Simulation summary

PbSrPI, two-dimensional crystal / PBE0@PBE (remark: doubtful) / conduction band minimum below the vacuum level 4.43 eV
AlLiI$_{4}$, two-dimensional crystal / GGA-PBEsol / conduction band minimum below the vacuum level 4.28 eV
WS2, sheet / r2SCAN meta-GGA / conduction band minimum below the vacuum level 3.98 eV
ordered SnSe$_{0.5}$S$_{1.5}$, two-dimensional crystal / GGA-PBE / conduction band minimum below the vacuum level 5.30 eV
BiSbSeTe$_{2}$, two-dimensional crystal, under an in-plane biaxial strain of +2% / GGA-PBE (remark: doubtful) / conduction band minimum below the vacuum level 4.85 eV
WSSe, sheet / WC (remark: doubtful) / conduction band minimum below the vacuum level 4.05 eV
H$_{2}$ZnO$_{2}$, two-dimensional crystal, under an in-plane biaxial strain of +2% / GGA-PBEsol / conduction band minimum below the vacuum level 1.58 eV
ZrSSe, two-dimensional crystal, under an in-plane biaxial strain of +0.5% / HSE06@PBE (remark: doubtful) / conduction band minimum below the vacuum level 4.70 eV
InTe, two-dimensional crystal / PBE+D4 / conduction band minimum below the vacuum level 3.48 eV
PtHfS$_{4}$, two-dimensional crystal / r2SCAN meta-GGA / conduction band minimum below the vacuum level 5.29 eV
GaTe, two-dimensional crystal, in-plane uniaxial ε = +6%, ⊥ shortest lattice translation / PW91 / conduction band minimum below the vacuum level 4.29 eV
Sb$_{2}$O$_{2}$ClBr, two-dimensional crystal, in-plane uniaxial ε = +1.2%, ⊥ shortest lattice translation / DFT-LDA / conduction band minimum below the vacuum level 5.50 eV
MoS$_{2}$, two-dimensional crystal / GGA-PBEsol / conduction band minimum below the vacuum level 4.18 eV
BiSbTe$_{3}$, two-dimensional crystal, under an in-plane biaxial strain of +3.2% / PBE+D3(BJ) / conduction band minimum below the vacuum level 4.75 eV
SnMg$_{2}$Br$_{6}$, two-dimensional crystal, under an in-plane biaxial strain of +0.8% / HSE03 / conduction band minimum below the vacuum level 3.18 eV
CrSBr, sheet / r2SCAN meta-GGA / conduction band minimum below the vacuum level 5.56 eV
SnSe$_{2}$, two-dimensional crystal / GGA-PBEsol / conduction band minimum below the vacuum level 5.25 eV
ordered Zr$_{0.5}$Ti$_{0.5}$S$_{3}$, two-dimensional crystal / GGA-PBE (remark: doubtful) / conduction band minimum below the vacuum level 5.10 eV
Pb2SSe, sheet / DFT-LDA (remark: doubtful) / conduction band minimum below the vacuum level 3.35 eV
HfSSe, two-dimensional crystal / HSE06 hybrid DFT (remark: doubtful) / conduction band minimum below the vacuum level 4.74 eV
YGdBr$_{6}$, two-dimensional crystal, under an in-plane biaxial strain of +0.5% / GGA-PBE / conduction band minimum below the vacuum level 5.22 eV
ordered Sb$_{2}$Se$_{1.5}$S$_{1.5}$, two-dimensional crystal / r²SCAN+rVV10 (remark: doubtful) / conduction band minimum below the vacuum level 3.79 eV
InS, two-dimensional crystal, in-plane uniaxial ε = +0.8%, ⊥ shortest lattice translation / PBE+D2 / conduction band minimum below the vacuum level 4.69 eV
Zn2NBr, sheet, -1% biaxial strain in its plane / PBEsol+SOC (remark: doubtful) / conduction band minimum below the vacuum level 3.67 eV